Calculated properties

gaseous Ti(SiMe3)(OMe)3⁻, doublet, anion of: trimethoxo(trimethylsilyl)titanium by ωB97X-D3(BJ) -> Ti-Si distance 2.617 Å, shortest Ti-O distance (center to ligand) 1.885 Å, longest Ti-O distance (center to ligand) 1.917 Å, smallest O-Ti-O angle 108 degrees, largest O-Ti-O angle 123 degrees, smallest O-Ti-Si angle 104 degrees
gaseous Ti(SiH3)(NMe2)3⁺, doublet, rearranged, cation of: tris(dimethylamido)(silyl)titanium by ωB97X-D3(BJ) -> Ti-Si distance 3.105 Å, shortest Ti-N distance 1.847 Å